At the PBEsol on r2SCAN+rVV10 geometries level, a freestanding (112)-oriented tetragonal Hf0.5Zr0.5O2 (P42/nmc) thin film with a thickness of 8 cation layers (indexed on a 3.6 × 3.6 × 5.2 Å cell, Hf and Zr in alternate planes, with 1 × (3 O replaced by 2 N) on each face per 37 Å² cell) (remark: not checked against measurements; it may have no barrier to the lower form; rough, as the bare film leaves this phase; only metastable) shows an energy change from the bare film (per 3 O replaced by 2 N, taking up NH3 and giving off H2O, negative if favorable) of 4.355 eV.
At the r2SCAN on r2SCAN+rVV10 geometries level, a free-standing (101) slab of polar orthorhombic (Pca21) ZrO2 with 12 cation layers (polar along c, F⁻ addition (positive face) paired with O-to-F exchange (negative face), 1 of each per cell, in-plane area 37 Å²) (remark: not checked against measurements; rough, as the bare film leaves this phase) shows an energy change from the bare film (per pair of charges put on the faces, taking up HF and giving off H2O, negative if favorable) of -3.964 eV.
At the HSE06 on r2SCAN+rVV10 geometries level, a free-standing (001) slab of polar orthorhombic (Pca21) HfO2 with 4 cation layers (c-axis polarization, per 26 Å² cell: 1 extra OH⁻ on the positive side, 1 extra H⁺ on the negative side) (remark: not checked against measurements; rough, as the bare film leaves this phase) shows an energy change from the bare film (per pair of charges put on the faces, taking up H2O, negative if favorable) of -0.570 eV.